## low-density amorphous InGaZnO4 (4.75 g/cm³), O atom (neighbours Ga at 1.83 Å (which has 4 O), Zn at 1.86 Å (3 O), Ga at 1.92 Å (3 O); 2.27 Å from the defect) at an O vacancy (charge 0; the missing O was bonded to 1 In, 1 Ga and 1 Zn; nearest metals Ga at 1.5 Å, In at 1.9 Å, Zn at 2.2 Å, Ga at 3.3 Å and Ga at 3.4 Å), smeared by 1 eV, energy axis anchored to the peak position measured for ZnO
r2SCAN with a full core hole results
remark: such values missed their lab check; a learned potential made the glass
E_onset (O K-edge, σ = 0.25 Mb): 532.12 eV
center of mass of the O K-edge XAS spectrum between 528 and 548 eV: 538.70 eV
1st peak energy in O K-XANES (of 2 peaks): 534.4 eV
O K-edge NEXAFS peak energy (2nd peak out of 2): 537.9 eV

## amorphous In-Ga-Zn oxide (In:Ga:Zn = 1:3:6), O atom (neighbours Ga at 1.82 Å (which has 4 O), In at 2.03 Å (5 O), Zn at 2.16 Å (5 O)), defect-free, quenched sample 1, 1 eV broadening, energy scale calibrated to ZnO's measured peak
r2SCAN with a full core hole results
remark: such values missed their lab check; a learned potential made the glass
E_onset (O K-edge, σ = 0.25 Mb): 531.36 eV
center of mass of the O K-edge XAS spectrum between 528 and 548 eV: 538.46 eV
1st peak energy in O K-XANES (of 3 peaks): 535.3 eV
O K-edge NEXAFS peak energy (2nd peak out of 3): 539.7 eV
O K-edge XAS peak energy E_peak (3rd of 3): 546.4 eV

## amorphous indium gallium zinc oxide with an atomic ratio of In:Ga:Zn = 1:1:4, O atom (neighbours Zn at 2.08 Å (which has 4 O), Zn at 2.12 Å (5 O), In at 2.15 Å (6 O), In at 2.18 Å (6 O)), defect-free quenched configuration #2, spectral broadening 1 eV, measured ZnO peak used as the energy calibration standard
r2SCAN with a full core hole results
remark: such values missed their lab check; a learned potential made the glass
E_onset (O K-edge, σ = 0.25 Mb): 531.47 eV
center of mass of the O K-edge XAS spectrum between 528 and 548 eV: 538.23 eV
1st peak energy in O K-XANES (of 3 peaks): 533.5 eV
O K-edge NEXAFS peak energy (2nd peak out of 3): 537.5 eV
O K-edge XAS peak energy E_peak (3rd of 3): 540.0 eV

## amorphous indium gallium zinc oxide with an atomic ratio of In:Ga:Zn = 1:2:1, O atom (neighbours Zn at 1.89 Å (which has 4 O), Ga at 1.90 Å (5 O), In at 2.26 Å (6 O), In at 2.29 Å (6 O)), 1 eV broadening applied, energies calibrated with the experimental ZnO peak, for defect-free quenched realization 2 after reorganising to a lower-energy structure
LAK with a full core hole on r2SCAN geometries results
remark: such values missed their lab check; a learned potential made the glass
E_onset (O K-edge, σ = 0.25 Mb): 532.11 eV
center of mass of the O K-edge XAS spectrum between 528 and 548 eV: 538.69 eV
1st peak energy in O K-XANES (of 3 peaks): 534.4 eV
O K-edge NEXAFS peak energy (2nd peak out of 3): 537.5 eV
O K-edge XAS peak energy E_peak (3rd of 3): 539.3 eV

## amorphous indium gallium zinc oxide with an atomic ratio of In:Ga:Zn = 2:1:1, O atom (of a hydroxyl; neighbours Zn at 2.04 Å (which has 4 O), In at 2.14 Å (6 O), Ga at 2.18 Å (5 O); H at 1.022 Å; 1.02 Å from the defect) at interstitial H (charge +1; as a hydroxyl; nearest metals Zn at 2.4 Å, Ga at 2.5 Å, In at 2.6 Å, In at 2.7 Å and In at 2.7 Å), smeared by 1 eV, energy axis anchored to the peak position measured for ZnO
r2SCAN with half a core hole results
remark: such values missed their lab check; a learned potential made the glass
E_onset (O K-edge, σ = 0.25 Mb): 533.21 eV
center of mass of the O K-edge XAS spectrum between 528 and 548 eV: 540.09 eV
1st peak energy in O K-XANES (of 3 peaks): 536.0 eV
O K-edge NEXAFS peak energy (2nd peak out of 3): 538.2 eV
O K-edge XAS peak energy E_peak (3rd of 3): 541.5 eV

## amorphous In-Zn-O with In:Zn = 1:1, O atom (neighbours In at 2.09 Å (which has 5 O), In at 2.19 Å (6 O), In at 2.28 Å (6 O), In at 2.34 Å (5 O); 2.37 Å from the defect) at an O vacancy (charge +2; the missing O was bonded to 3 In and 1 Zn; nearest metals Zn at 2.1 Å, In at 2.2 Å, In at 2.5 Å, In at 2.7 Å and Zn at 3.4 Å), smeared by 1 eV, energy axis anchored to the peak position measured for ZnO
r2SCAN with half a core hole results
remark: such values missed their lab check; a learned potential made the glass
E_onset (O K-edge, σ = 0.25 Mb): 531.04 eV
center of mass of the O K-edge XAS spectrum between 528 and 548 eV: 538.24 eV
1st peak energy in O K-XANES (of 3 peaks): 533.5 eV
O K-edge NEXAFS peak energy (2nd peak out of 3): 539.0 eV
O K-edge XAS peak energy E_peak (3rd of 3): 545.1 eV

## amorphous In-Zn oxide (In:Zn = 1:3), random O atom, defect-free
r2SCAN with half a core hole results
remark: such values missed their lab check; a learned potential made the glass
photon energy at which the O K-edge cross-section first reaches 0.25 Mb, averaged over the 11 sites bonded to 1 In and 3 Zn (1 eV broadening, calibrated to the measured ZnO peak): 531.67 eV
onset energy E_onset of the O K absorption edge at 0.25 Mb (average of the 6 sites with a first coordination shell of 4 Zn, 1 eV broadening, calibrated against the measured ZnO peak): 532.03 eV
spectral center of mass of the oxygen K-edge XAS within 528–548 eV, after 1 eV broadening and alignment to the measured ZnO peak, mean over 32 sites: 538.66 eV
normalized first moment of the O K-edge XAS over 528–548 eV (1 eV broadening, energy axis aligned to the experimental ZnO peak, lowest of 32 sites): 538.15 eV
O K-edge XANES centroid energy (max. of 32 sites, range 528–548 eV, broadening 1 eV, calibrated to the expt. ZnO peak): 539.35 eV
1σ width of the distribution of O K-edge spectral centroids over 32 absorbing sites: 0.25 eV

## amorphous In-Ga-Zn oxide (In:Ga:Zn = 5:1:6), O atom (neighbours Ga at 1.92 Å (which has 4 O), Zn at 2.16 Å (4 O), In at 2.20 Å (5 O), In at 2.25 Å (5 O)), defect-free, quenched sample 2, 1 eV broadening, energy scale calibrated to ZnO's measured peak
LAK with a full core hole on r2SCAN geometries results
remark: such values missed their lab check; a learned potential made the glass
E_onset (O K-edge, σ = 0.25 Mb): 532.18 eV
center of mass of the O K-edge XAS spectrum between 528 and 548 eV: 537.90 eV
O K-edge XAS peak position (only peak): 533.9 eV